DFT results

Task: estimate the BEEF-vdW on rev-vdW-DF2 geometries result for an ordered monolayer of the alkyne C20H38 (Si-H* + R-C≡CH → Si-CH=CHR*, R = octadecyl) on Si(110), with one H on each top Si atom (4.79 molecules per nm², 2 per cell) (remark: not checked against measurements).
Answer: per-molecule reaction energy ΔE_r (from the uncoated surface and gaseous reactant, ΔE_r < 0 favorable) -2.82 eV

Q: What does BEEF-vdW on rev-vdW-DF2 geometries give for an ordered monolayer of the carboxylic acid C13H23F3O2 (R-COOH → RCOO* + ½ H2, R = 12,12,12-trifluorododecyl) on clean tantalum (110) surface (4.35 molecules/nm², 1 per cell) (remark: not checked against measurements; a carboxylate has bent over, and binds through its carbon too)?
A: The per-molecule reaction energy ΔE_r (from the uncoated surface and gaseous reactant, ΔE_r < 0 favorable) is -3.68 eV.

Q: What does optB88-vdW on rev-vdW-DF2 geometries give for an ordered monolayer of the thiol C7H8S (R-SH → RS* + H*, R = benzyl, H* on a surface anion) on bare anatase TiO2(101) (3.45 molecules per nm², 2 per cell) (remark: not checked against measurements; protons moved, so the layer isn't quite the equation's product)?
A: The per-molecule reaction energy ΔE_r (from the uncoated surface and gaseous reactant, ΔE_r < 0 favorable) is -1.40 eV.

Task: estimate the BEEF-vdW on rev-vdW-DF2 geometries result for an ordered monolayer of the thiol C6H6S (R-SH → RS* + H*, R = phenyl, H* on a surface anion) on bare monoclinic ZrO2(001) (2.48 molecules per nm², 2 per cell) (remark: not checked against measurements; the surface may rebuild to a lower form).
Answer: per-molecule reaction energy ΔE_r (from the uncoated surface and gaseous reactant, ΔE_r < 0 favorable) -1.19 eV

Q: What does optB88-vdW on rev-vdW-DF2 geometries give for an ordered monolayer of the carboxylic acid C13H26O2 (R-COOH → RCOO* + H*, R = dodecyl, H* on a surface anion) on clean rutile GeO2(110) (4.2 molecules/nm², 3 per cell) (remark: not checked against measurements; sensitive to the slab's thickness; protons moved, so the layer isn't quite the equation's product)?
A: The per-molecule reaction energy ΔE_r (from the uncoated surface and gaseous reactant, ΔE_r < 0 favorable) is -3.18 eV.

Q: What does optB88-vdW on rev-vdW-DF2 geometries give for an ordered monolayer of the carboxylic acid C5H10O2 (R-COOH → RCOO* + H*, R = butyl, H* on a surface anion) on clean rutile SnO2(110) (4.66 molecules/nm², 2 per cell) (remark: not checked against measurements; sensitive to the slab's thickness; not every molecule is bonded to the surface; protons moved, so the layer isn't quite the equation's product)?
A: The per-molecule reaction energy ΔE_r (from the uncoated surface and gaseous reactant, ΔE_r < 0 favorable) is -2.30 eV.

Q: What does rev-vdW-DF2 give for an ordered monolayer of the carboxylic acid C13H10O2 (R-COOH → RCOO* + H*, R = biphenyl-4-yl, H* on a surface anion) on clean monoclinic HfO2(001) (3.79 molecules/nm², 2 per cell) (remark: not checked against measurements; the surface may rebuild to a lower form; includes a rearrangement of the surface)?
A: The per-molecule reaction energy ΔE_r (from the uncoated surface and gaseous reactant, ΔE_r < 0 favorable) is -3.03 eV and the reaction energy per unit area relative to the uncoated surface and gas-phase molecules (negative = favorable) is -11.5 eV/nm².

Task: estimate the rev-vdW-DF2 result for an ordered monolayer of the phosphonic acid C11H25O4P (R-PO(OH)2 → RPO3H* + ½ H2, R = 11-hydroxyundecyl) on uncoated NiAl(110) substrate (4.33 molecules/nm², 1 per cell) (remark: not checked against measurements).
Answer: per-molecule reaction energy ΔE_r (from the uncoated surface and gaseous reactant, ΔE_r < 0 favorable) -3.29 eV, reaction energy per unit area relative to the uncoated surface and gas-phase molecules (negative = favorable) -14.3 eV/nm² and surface work function prior to functionalisation 4.95 eV

Task: estimate the optB88-vdW on rev-vdW-DF2 geometries result for an ordered monolayer of the sulfonic acid C8H18O3S (R-SO3H → RSO3* + H*, R = octyl, H* on a surface anion) on bare tetragonal SrTiO3(001), SrO-ended (2.2 molecules/nm², 2 per cell) (remark: not checked against measurements).
Answer: per-molecule reaction energy ΔE_r (from the uncoated surface and gaseous reactant, ΔE_r < 0 favorable) -3.88 eV

Q: What does optB88-vdW on rev-vdW-DF2 geometries give for an ordered monolayer of the thiol C11H22S (R-SH → RS* + ½ H2, R = undec-10-enyl) on clean rhodium (111) surface (4.02 molecules/nm², 1 per cell) (remark: not checked against measurements)?
A: The per-molecule reaction energy ΔE_r (from the uncoated surface and gaseous reactant, ΔE_r < 0 favorable) is -3.13 eV.

Task: estimate the rev-vdW-DF2 result for an ordered monolayer of the phosphonic acid C18H39O3P (R-PO(OH)2 → RPO3H* + H*, R = octadecyl, H* on a surface anion) on bare β-Ga2O3(010) (4.37 molecules per nm², 3 per cell) (remark: not checked against measurements; the uncoated surface has a lower, rebuilt form; protons moved, so the layer isn't quite the equation's product).
Answer: per-molecule reaction energy ΔE_r (from the uncoated surface and gaseous reactant, ΔE_r < 0 favorable) -4.64 eV and reaction energy per unit area relative to the uncoated surface and gas-phase molecules (negative = favorable) -20.2 eV/nm²

Q: What does optB88-vdW on rev-vdW-DF2 geometries give for an ordered monolayer of the amine C4H11N (R-NH2 → RNH2*, R = butyl) on clean rhenium (0001) surface (4.36 molecules/nm², 2 per cell) (remark: not checked against measurements)?
A: The per-molecule reaction energy ΔE_r (from the uncoated surface and gaseous reactant, ΔE_r < 0 favorable) is -1.33 eV.

Task: estimate the rev-vdW-DF2 result for an ordered monolayer of the amine C12H27N (R-NH2 → RNH2*, R = dodecyl) on unpassivated (10-10) face of wurtzite ZnO (3.98 molecules/nm², 2 per cell) (remark: not checked against measurements).
Answer: per-molecule reaction energy ΔE_r (from the uncoated surface and gaseous reactant, ΔE_r < 0 favorable) -2.25 eV and reaction energy per unit area relative to the uncoated surface and gas-phase molecules (negative = favorable) -8.9 eV/nm²

Q: What does r2SCAN+rVV10 on rev-vdW-DF2 geometries give for an ordered monolayer of the sulfonic acid C4H10O3S (R-SO3H → RSO3* + ½ H2, R = butyl) on clean aluminum (111) surface (3.63 molecules/nm², 1 per cell) (remark: not checked against measurements; a thicker slab binds a little more weakly)?
A: The per-molecule reaction energy ΔE_r (from the uncoated surface and gaseous reactant, ΔE_r < 0 favorable) is -2.43 eV.

Task: estimate the optB88-vdW on rev-vdW-DF2 geometries result for an ordered monolayer of the carboxylic acid C13H23F3O2 (R-COOH → RCOO* + ½ H2, R = 12,12,12-trifluorododecyl) on clean copper (100) surface (3.16 molecules/nm², 1 per cell) (remark: not checked against measurements).
Answer: per-molecule reaction energy ΔE_r (from the uncoated surface and gaseous reactant, ΔE_r < 0 favorable) -2.40 eV

Task: estimate the r2SCAN+rVV10 on rev-vdW-DF2 geometries result for an ordered monolayer of the alkene C6H12 (C-H* + R-CH=CH2 → C-CH2CH2R*, R = butyl) on H-saturated diamond(111) with a single H bonded to each surface C atom (4.56 molecules/nm², 1 per cell) (remark: not checked against measurements).
Answer: per-molecule reaction energy ΔE_r (from the uncoated surface and gaseous reactant, ΔE_r < 0 favorable) -0.71 eV

Task: estimate the r2SCAN+rVV10 on rev-vdW-DF2 geometries result for an ordered monolayer of the sulfonic acid C18H38O3S (R-SO3H → RSO3* + ½ H2, R = octadecyl) on uncoated RuAl(110) substrate (3.19 molecules/nm², 2 per cell) (remark: not checked against measurements; r2SCAN+rVV10's magnetism here may be an artefact).
Answer: per-molecule reaction energy ΔE_r (from the uncoated surface and gaseous reactant, ΔE_r < 0 favorable) -3.18 eV and surface work function prior to functionalisation 4.82 eV

Task: estimate the rev-vdW-DF2 result for an ordered monolayer of the thiol C7H8S (R-SH → RS* + H*, R = benzyl, H* on a surface anion) on clean monoclinic WO3(001) (3.69 molecules/nm², 2 per cell) (remark: not checked against measurements; protons moved, so the layer isn't quite the equation's product).
Answer: per-molecule reaction energy ΔE_r (from the uncoated surface and gaseous reactant, ΔE_r < 0 favorable) -1.36 eV and reaction energy per unit area relative to the uncoated surface and gas-phase molecules (negative = favorable) -5.0 eV/nm²

Q: What does rev-vdW-DF2 give for an ordered monolayer of the phosphonic acid C6H2F5O3P (R-PO(OH)2 → RPO3H* + ½ H2, R = pentafluorophenyl) on clean iridium (111) surface (3.93 molecules/nm², 2 per cell) (remark: not checked against measurements; a thicker slab probably binds a little more strongly)?
A: The per-molecule reaction energy ΔE_r (from the uncoated surface and gaseous reactant, ΔE_r < 0 favorable) is -1.68 eV and the reaction energy per unit area relative to the uncoated surface and gas-phase molecules (negative = favorable) is -6.6 eV/nm².

Q: What does BEEF-vdW on rev-vdW-DF2 geometries give for an ordered monolayer of the amine C8H19N (R-NH2 → RNH2*, R = octyl) on bare CoSi2(111), ending in a Si-Co-Si trilayer (3.28 molecules/nm², 2 per cell) (remark: not checked against measurements)?
A: The per-molecule reaction energy ΔE_r (from the uncoated surface and gaseous reactant, ΔE_r < 0 favorable) is -1.04 eV and the surface work function prior to functionalisation is 5.37 eV.

Q: What does optB88-vdW on rev-vdW-DF2 geometries give for an ordered monolayer of the carboxylic acid C3H6O2 (R-COOH → RCOO* + H*, R = ethyl, H* on a surface anion) on uncoated GaN(10-10) substrate (4.06 molecules/nm², 2 per cell) (remark: not checked against measurements)?
A: The per-molecule reaction energy ΔE_r (from the uncoated surface and gaseous reactant, ΔE_r < 0 favorable) is -3.43 eV.

Q: What does r2SCAN+rVV10 on rev-vdW-DF2 geometries give for an ordered monolayer of the thiol C11H25NS (R-SH → RS* + H*, R = 11-aminoundecyl, H* on a surface anion) on uncoated AlN(10-10) substrate (2.59 molecules/nm², 2 per cell) (remark: not checked against measurements)?
A: The per-molecule reaction energy ΔE_r (from the uncoated surface and gaseous reactant, ΔE_r < 0 favorable) is -4.09 eV.

Task: estimate the r2SCAN+rVV10 on rev-vdW-DF2 geometries result for an ordered monolayer of the phosphonic acid C6H7O3P (R-PO(OH)2 → RPO3* + H2, R = phenyl) on clean platinum (111) surface (4.28 molecules/nm², 2 per cell) (remark: not checked against measurements).
Answer: per-molecule reaction energy ΔE_r (from the uncoated surface and gaseous reactant, ΔE_r < 0 favorable) -0.44 eV and surface work function prior to functionalisation 5.84 eV

Q: What does rev-vdW-DF2 give for an ordered monolayer of the carboxylic acid C7H6O2 (R-COOH → RCOO* + ½ H2, R = phenyl) on clean θ-TaN(0001) slab terminated in Ta (4.48 molecules/nm², 2 per cell) (remark: not checked against measurements; the uncoated surface has a lower, rebuilt form; a carboxylate has bent over, and binds through its carbon too; a packing with broken molecules is lower, so the layer may not last)?
A: The per-molecule reaction energy ΔE_r (from the uncoated surface and gaseous reactant, ΔE_r < 0 favorable) is -3.42 eV and the reaction energy per unit area relative to the uncoated surface and gas-phase molecules (negative = favorable) is -15.3 eV/nm².

Q: What does r2SCAN+rVV10 on rev-vdW-DF2 geometries give for an ordered monolayer of the sulfonic acid C6H6O3S (R-SO3H → RSO3* + ½ H2, R = phenyl) on clean silver (111) surface (3.97 molecules/nm², 2 per cell) (remark: not checked against measurements)?
A: The per-molecule reaction energy ΔE_r (from the uncoated surface and gaseous reactant, ΔE_r < 0 favorable) is -1.44 eV and the surface work function prior to functionalisation is 4.55 eV.

Task: estimate the r2SCAN+rVV10 on rev-vdW-DF2 geometries result for an ordered monolayer of the silanetriol C11H27NO3Si (O-H* + R-Si(OH)3 → O-Si(OH)2R* + H2O, R = 11-aminoundecyl) on 4H-SiC(0001) slab whose top Si atoms each carry one OH (4.07 molecules/nm², 1 per cell) (remark: not checked against measurements; on the hexagonally stacked one of this polytype's two terraces; the silanes aren't cross-linked).
Answer: per-molecule reaction energy ΔE_r (from the uncoated surface and gaseous reactant, ΔE_r < 0 favorable) -1.42 eV

Q: What does optB88-vdW on rev-vdW-DF2 geometries give for an ordered monolayer of the carboxylic acid C9H18O2 (R-COOH → RCOO* + ½ H2, R = octyl) on clean nickel (111) surface (3.85 molecules/nm², 1 per cell) (remark: not checked against measurements)?
A: The per-molecule reaction energy ΔE_r (from the uncoated surface and gaseous reactant, ΔE_r < 0 favorable) is -1.84 eV.

Task: estimate the BEEF-vdW on rev-vdW-DF2 geometries result for an ordered monolayer of the phosphonic acid C10H6F17O3P (R-PO(OH)2 → RPO3* + H2, R = 1H,1H,2H,2H-perfluorodecyl) on clean cobalt (0001) surface (2.72 molecules/nm², 1 per cell) (remark: not checked against measurements).
Answer: per-molecule reaction energy ΔE_r (from the uncoated surface and gaseous reactant, ΔE_r < 0 favorable) -1.70 eV and surface work function prior to functionalisation 5.14 eV

Q: What does rev-vdW-DF2 give for an ordered monolayer of the thiol C18H38S (R-SH → RS* + ½ H2, R = octadecyl) on bare WC(0001), ending in W (4.55 molecules per nm², 1 per cell) (remark: not checked against measurements)?
A: The per-molecule reaction energy ΔE_r (from the uncoated surface and gaseous reactant, ΔE_r < 0 favorable) is -3.98 eV, the reaction energy per unit area relative to the uncoated surface and gas-phase molecules (negative = favorable) is -18.1 eV/nm² and the surface work function prior to functionalisation is 5.14 eV.

Q: What does r2SCAN+rVV10 on rev-vdW-DF2 geometries give for an ordered monolayer of the thiol C12H26S (R-SH → RS* + ½ H2, R = dodecyl) on bare Ti(0001) (3.85 molecules per nm², 2 per cell) (remark: not checked against measurements; r2SCAN+rVV10's magnetism here may be an artefact; without spin, though the layer may be magnetic)?
A: The per-molecule reaction energy ΔE_r (from the uncoated surface and gaseous reactant, ΔE_r < 0 favorable) is -4.06 eV.

Task: estimate the BEEF-vdW on rev-vdW-DF2 geometries result for an ordered monolayer of the sulfonic acid C8H18O3S (R-SO3H → RSO3* + H*, R = octyl, H* on a surface anion) on bare hexagonal La2O3(0001) (2.99 molecules per nm², 2 per cell) (remark: not checked against measurements; includes a rearrangement of the surface).
Answer: per-molecule reaction energy ΔE_r (from the uncoated surface and gaseous reactant, ΔE_r < 0 favorable) -2.72 eV

Task: estimate the r2SCAN+rVV10 on rev-vdW-DF2 geometries result for an ordered monolayer of the thiol C12H26S (R-SH → RS* + ½ H2, R = dodecyl) on uncoated ZrN(100) substrate (4.77 molecules/nm², 1 per cell) (remark: not checked against measurements).
Answer: per-molecule reaction energy ΔE_r (from the uncoated surface and gaseous reactant, ΔE_r < 0 favorable) -2.97 eV and surface work function prior to functionalisation 2.28 eV